{"formula": "hcp Ru (21-31) twin boundary, Mg segregant", "case": "solute swapped for a Ru atom 2.4 Å from the plane of the boundary, one per 0.93 nm² of boundary area", "xc": "DFT-r2SCAN", "remark": "this method missed its lab check", "segregation energy from substitutional solution in bulk ruthenium (negative when the solute is bound) [eV]": -0.46}
{"formula": "Pd at the Ru/TiN coincidence phase boundary, (0001) plane of Ru against the Ti-terminated (111) plane of TiN", "case": "substitution at the most compressed Ru site, coverage one solute per 1.01 nm², 16 and 13 surface cells matched, relative rotation 13.9°, TiN strained 0.3% and 0.3%", "xc": "DFT-r2SCAN", "remark": "not checked against measurements; an idealized interface, with no sites tried inside the TiN", "segregation energy from substitutional solution in bulk ruthenium (negative when the solute is bound) [eV]": -0.10}
{"formula": "Ge impurity at the coincidence-matched Ru(0001)/Ta(110) (bcc) heterointerface", "case": "1 solute per 0.76 nm², 6:5 surface unit cell match, twist angle 19.5°, Ta strain 0.2% and -1.8%", "xc": "RPBE", "remark": "not checked against measurements; an idealized interface, with no sites tried inside the Ta", "ΔE_seg for the most stable segregation site, bulk Ru substitutional reference (negative = attractive) [eV]": -0.47}